compound	symmetry	case	method	remark	result
In3Sc5N8	Fmm2	neutral N vacancy (site 2 of 4), 32-atom supercell, elemental reference states	LDA	doubtful: it includes the strain energy of another functional's geometry	E_f 3.3 eV
Ir5WV4	P4/mmm	-	vdW-DF3-opt2	doubtful: it includes the strain energy of another functional's geometry	heat of formation -0.5 eV/atom
CuAg2Co2	R3m	-	PBEsol+DMFT	-	largest long-lived d-shell local moment in the paramagnetic state 1.568 μB; largest instantaneous d-shell magnetic moment 1.846 μB; mass enhancement factor 5.718
Al4Co5Nb	P4/mmm	substitutional Ni impurity at the Co site (site 2 of 3), 1 of 20 replaced	HSE06	-	electronic DOS in a window of about ±0.4 eV centered on the Fermi energy 0.197 states/eV per atom
Ag3PSe4	P-43n	substitutional Si impurity at the P site, 1 of 4 replaced	PBEsol	-	computed electronic gap between occupied and empty levels 0.000 eV
In2AcRbBr6	R3	substitutional Mg impurity at the In site (site 1 of 2), 1 of 6 replaced	PBEsol	-	net μ_spin per cell 1 μB; largest local spin magnetic moment μ_spin 0.157 μB
InRuSc	-	(10-10)-oriented slab, slab thickness of about 11 Å, indexed in the ordered cell, In atoms nearest the surface replaced with Ge	PBEsol	-	computed band gap Eg 0.0 eV
WVGe4	C2/m	(110) face, 12.2 Å thin film	PBEsol	-	electronic DOS in a window of about ±0.2 eV centered on the Fermi energy 0.570 states/eV per atom
BiSc2NaO6	R3	neutral Bi vacancy, 40-atom supercell, elemental reference states	r2SCAN	-	E_f 9.7 eV
SnGe5	P21/m	(010) surface, 8.2 Å film, hydrogen-capped	PBEsol	-	E_vac − E_CBM 3.6 eV
Ba2AlNbO6	Fm-3m	Mo substituting for Nb, 1 in 4	r2SCAN	-	net μ_spin per cell 1 μB; largest local spin magnetic moment μ_spin 0.632 μB
MnI4	P-1	substitutional Re impurity at the Mn site, 1 of 6 replaced	B1WC	-	net μ_spin per cell 18 μB; largest local spin magnetic moment μ_spin 3.957 μB